Computed values

Neutral Si_i in fluorite-type NiSi2 (24-atom supercell, Ni-rich conditions) was studied in DFT (PBEsol), where its formation energy equals 4.68 eV.
Neutral W_Mo in WMoSe4 (P-6m2, #187) (24-atom cell, μ_i = μ_i(pure element)) was studied in MACE-MPA-0+D3(BJ) (machine-learned potential), where its formation energy equals 0.25 eV.
Neutral Ga_In (site 3 of 5) in In5GaP6 (P3m1, #156) (36-atom cell, μ_i = μ_i(pure element)) was studied in rSCAN (remark: doubtful: it includes the strain energy of another functional's geometry), where its formation energy equals -0.09 eV.
Within DFT (r2SCAN), neutral V_Mg (site 2 of 4) in CdMg4S5 (Cm, #8) (30-atom cell, μ_i = μ_i(pure element)) is found to have a formation energy of 6.68 eV.
A neutral S vacancy (site 1 of 2) in Sn3S2Se4 (P3m1) (36-atom cell, from the pure elements) was studied in PET-OMat-S+D3(BJ) (machine-learned potential), where its formation energy equals 1.63 eV.
Neutral V_S (site 1 of 4) in CdZn4S4Se (Cm, #8) (30-atom cell, μ_i = μ_i(pure element)) was studied in DFT (PBE), where its formation energy equals 3.50 eV.
A neutral Cd vacancy (site 1 of 2) in CaHfCd6 (P4/mmm) (32-atom cell, from the pure elements) was studied in PET-OMat-S (machine-learned potential), where its formation energy equals 1.04 eV.
Neutral V_Sr in SrI2 (Fm-3m, #225) (24-atom supercell, Sr-rich conditions) was studied in DFT (r2SCAN), where its formation energy equals 7.33 eV.
Within DFT (r2SCAN), neutral Cu_Co in CoCuSn2 (P-3m1, #164) (36-atom cell, μ_i = μ_i(pure element)) is found to have a formation energy of -0.30 eV.
Within DFT (r2SCAN), neutral N_i in CrMoCN (P-6m2, #187) (32-atom cell, μ_i = μ_i(pure element)) is found to have a formation energy of 3.52 eV.
Within DFT (PBEsol), neutral H_i in fluorite-type SrCl2 (24-atom supercell, Sr-rich conditions) is found to have a formation energy of 2.22 eV.
A neutral Sn-on-Ti antisite in TiSn2Se6 (P-3m1) (36-atom cell, from the pure elements) was studied in PBE+D3(BJ), where its formation energy equals 2.20 eV.